CaCO3 [R3m]; HSE06; calculated least direct gap: 6.45 eV
B2S3 [R3]; HSE06; calculated least direct gap: 3.49 eV